DFT results

| compound | symmetry | functional | remark | formation energy [eV per atom] |
|---|---|---|---|---|
| intermetallic TiMo2Al | No. 216 | r2SCAN-L | doubtful: it includes the strain energy of another functional's geometry | -0.22 |
| intermetallic SrZn2In | No. 160 | r2SCAN meta-GGA | - | -0.30 |
| As2SbSn4 | No. 121 | r2SCAN+D3(BJ) | - | 0.01 |
| ordered Sn0.5Ge0.5Se | No. 11 | r2SCAN meta-GGA | doubtful: it includes the strain energy of another functional's geometry | -0.32 |
| Ca2ScPd4Ge3 (calcium scandium palladium germanide) | No. 115 | r2SCAN-L | doubtful: it includes the strain energy of another functional's geometry | -0.73 |
| CuNi3Sn2Sb (copper nickel tin antimonide) | No. 8 | BEEF-vdW | doubtful: it includes the strain energy of another functional's geometry | -0.09 |
| Mg2ZnO3 (magnesium zinc oxide) | No. 36 | DFT (PBEsol) | - | -2.31 |
| intermetallic Mg2Pd5Al | No. 55 | optB88-vdW | doubtful: it includes the strain energy of another functional's geometry | -0.78 |
| ordered SnZnTe1.75Se0.25 | No. 8 | rev-vdW-DF2 | - | -0.27 |
| intermetallic Ba2PdSn6 | No. 164 | r2SCAN-L | doubtful: it includes the strain energy of another functional's geometry | -0.53 |
| BaBi2As | C2/m | HSE06 hybrid DFT | doubtful: it includes the strain energy of another functional's geometry | -0.55 |
| Ta5Au | Cmmm | HSE06 hybrid DFT | - | -0.02 |